* Sc3InO (Pm-3m, #221), +1.5% [111] uniaxial strain: LAK DOS within ~0.2 eV of E_F 0.741 states/eV per atom, E_strain 1.693 meV atom⁻¹, uniaxial stress σ (positive in tension) 2.494 GPa